{"compound": "In3YN4", "space_group": "Pm-3m, #221", "system": "neutral Y-site vacancy, 32-atom host supercell", "method": "DFT-r2SCAN", "DOS within ~0.4 eV of EF [states/eV per atom]": 0.561}
{"compound": "Sc6P3As2Sb", "space_group": "C2/m, #12", "system": "neutral Sc-site vacancy (next to 2 As, 3 P and 1 Sb), 36-atom host supercell", "method": "DFT-HSE06", "DOS within ~0.4 eV of EF [states/eV per atom]": 0.196}
{"compound": "HgPd5As", "space_group": "P4/mmm, #123", "system": "substitutional Co on the Pd site (12-fold site), substitution level 1/20", "method": "DFT-PBEsol", "DOS within ~0.4 eV of EF [states/eV per atom]": 0.501, "degree of spin polarisation around EF [%]": -25.50, "total magnetic moment per cell [Bohr magnetons]": 2.041, "largest atomic spin magnetic moment [Bohr magnetons]": 1.919}
{"compound": "Zn4Cu8Ca", "space_group": "C2/m, #12", "method": "DFT (LDA)", "DOS within ~0.4 eV of EF [states/eV per atom]": 0.348}
{"compound": "MoNbTi2Se8", "space_group": "P1, #1", "method": "GFN1-xTB (tight binding)", "DOS within ~0.4 eV of EF [states/eV per atom]": 0.943}
{"compound": "CoRh3La8", "space_group": "R-3m, #166", "system": "substitutional Zr on the La site (next to 3 Rh), substitution level 1/16", "method": "r²SCAN-L", "DOS within ~0.4 eV of EF [states/eV per atom]": 1.039}
{"compound": "Al2PtSrSi", "space_group": "I4mm, #107", "method": "rSCAN", "DOS within ~0.4 eV of EF [states/eV per atom]": 0.320}
{"compound": "BiIn2Ag9", "space_group": "P4/mmm, #123", "method": "DFT-HSE06", "DOS within ~0.4 eV of EF [states/eV per atom]": 0.247}
{"compound": "VTi7C4", "space_group": "R3m, #160", "system": "substitutional Zr on the Ti site (site 2 of 3), 7.14% Zr doping", "method": "DFT-r2SCAN", "DOS within ~0.4 eV of EF [states/eV per atom]": 0.594}
{"compound": "Sc3SnO", "space_group": "C2/m", "method": "DFT-r2SCAN", "DOS within ~0.4 eV of EF [states/eV per atom]": 0.758}
{"compound": "Hf2PdNiSi4", "space_group": "Pm", "system": "Ge substituting for Si (site 4 of 4), 1 in 16", "method": "DFT-r2SCAN", "DOS within ~0.4 eV of EF [states/eV per atom]": 0.443}
{"compound": "ScY3O", "space_group": "R-3m, #166", "system": "substitutional C on the O site, substitution level 1/7", "method": "DFT-r2SCAN", "DOS within ~0.4 eV of EF [states/eV per atom]": 1.200}
{"compound": "Ga4Pd6Y", "space_group": "P-6m2, #187", "method": "DFT-r2SCAN", "DOS within ~0.4 eV of EF [states/eV per atom]": 0.388}
{"compound": "C15 Cr2Nb", "space_group": "Fd-3m, #227", "system": "substitutional Ta on the Cr site, substitution level 1/16", "method": "DFT-r2SCAN", "DOS within ~0.4 eV of EF [states/eV per atom]": 0.947}
{"compound": "Y2TeSe", "space_group": "R3m, #160", "system": "substitutional P on the Se site, substitution level 1/7", "method": "DFT-PBEsol", "DOS within ~0.4 eV of EF [states/eV per atom]": 0.287}
{"compound": "Pd2LuSi", "space_group": "Pnma, #62", "method": "DFT-HSE06", "DOS within ~0.4 eV of EF [states/eV per atom]": 0.281}
{"compound": "Nb2TaV3C6", "space_group": "P-1, #2", "system": "substitutional W on the Nb site, substitution level 1/4", "method": "DFT-PBEsol", "DOS within ~0.4 eV of EF [states/eV per atom]": 0.443}
{"compound": "Zn4PdCa2Si3", "space_group": "P-4m2, #115", "system": "substitutional Au on the Zn site (site 3 of 3), substitution level 1/12", "method": "WC", "DOS within ~0.4 eV of EF [states/eV per atom]": 0.320}
{"compound": "RuMoNb6", "space_group": "I4/mmm, #139", "system": "substitutional Ir on the Ru site, substitution level 1/4", "method": "r²SCAN+SOC", "DOS within ~0.4 eV of EF [states/eV per atom]": 0.673}
{"compound": "W2Ta2S5Se3", "space_group": "P3m1, #156", "system": "neutral Ta on the W site (site 1 of 2), 36-atom host supercell", "method": "r²SCAN+D3(BJ)", "DOS within ~0.4 eV of EF [states/eV per atom]": 0.418}
{"compound": "ferroferric oxide", "space_group": "I4_1/amd, #141", "system": "substitutional Sb on the Fe site (6-fold site), substitution level 1/12", "method": "DFT-HSE06", "DOS within ~0.4 eV of EF [states/eV per atom]": 0.034, "degree of spin polarisation around EF [%]": -100, "total magnetic moment per cell [Bohr magnetons]": 49, "largest atomic spin magnetic moment [Bohr magnetons]": 4.179}
{"compound": "CdAl5Co6Si3", "space_group": "P31m, #157", "system": "intermediate pair configuration", "method": "DFT-r2SCAN", "DOS within ~0.4 eV of EF [states/eV per atom]": 0.602}
{"compound": "Ba4Ti4P7N", "space_group": "I-42m", "method": "DFT-r2SCAN", "DOS within ~0.4 eV of EF [states/eV per atom]": 0.154, "ΔE_mix vs. P4/nmm BaTiN2 and P4/nmm BaTiP2 [meV atom⁻¹]": 45.84}
{"compound": "CuMgSi", "space_group": "P31m, #157", "system": "neutral Mg on the Si site (next to 3 Cu and 6 Mg), 27-atom host supercell", "method": "DFT-PBEsol", "DOS within ~0.4 eV of EF [states/eV per atom]": 0.350}